- crednerite CuMnO2: HSE06 computed Eg^dir 2.50 eV
- Ge3N4 (Imma): HSE06 computed Eg^dir 2.05 eV
- La2HfTcO7 (No. 20): HSE06 computed Eg^dir 3.13 eV
- BaSr2MnPHF4 (No. 160): HSE06 computed Eg^dir 2.73 eV
- KMn2AsTe (No. 107): HSE06 computed Eg^dir 1.87 eV
- Ba2Al2Se5 (No. 14): r2SCAN computed Eg^dir 2.96 eV
- AgBI4 (No. 63): HSE06 computed Eg^dir 2.55 eV
- Y3SbO6 (No. 199): HSE06 computed Eg^dir 3.53 eV, computed band gap with SOC 3.51 eV